Computed values

* AsGa3InP3 (space group Cm, #8), S(P) (site 2 of 4), 1 out of 12: DFT-HSE06 (remark: doubtful: it includes the strain energy of another functional's geometry) substitution energy 0.87 eV